crystal & space group & functional & result \\
\hline
Sc3HfN4 & I4/mmm & r2SCAN, from the Fermi surface & mean plasma frequency 5.08 eV \\
cubic BiHgCaNa & F-43m & r2SCAN+rVV10 & density 7.15 g/cm³; energy above competing phases -23 meV/atom; cohesive energy 2.33 eV/atom \\
GeV3O9 & Cc & r2SCAN+U & formation energy -2.19 eV/atom \\
orthorhombic SnBrF(091) slab & Pna2$_{1}$ & DFT (r2SCAN) & surface energy 0.11 J/m2 \\